## Y2GeSiO7 (space group Cm)
GW (G₀W₀@PBE) results
calculated bandgap: 6.68 eV

## Sb$_{6}$SSe$_{4}$Te$_{4}$, free-standing 2D crystal
r2SCAN meta-GGA results
enthalpy of formation: -0.19 eV atom⁻¹

## Hf$_{5}$CN$_{4}$ (space group R$\bar{3}$m), +2% [0001] uniaxial strain, lateral dimensions fixed
DFT (PBEsol) results
electronic density of states near the Fermi level (within about 0.2 eV): 0.287 states/eV per atom
elastic strain energy: 6.406 meV/atom
tension-positive uniaxial stress: 8.987 GPa

## InH$_{2}$F (space group P4/mmm), -1.5% strain applied along the [001] axis
r2SCAN meta-GGA results
electronic density of states near the Fermi level (within about 0.2 eV): 0.055 states/eV per atom
elastic strain energy: 2.853 meV/atom
tension-positive uniaxial stress: -3.832 GPa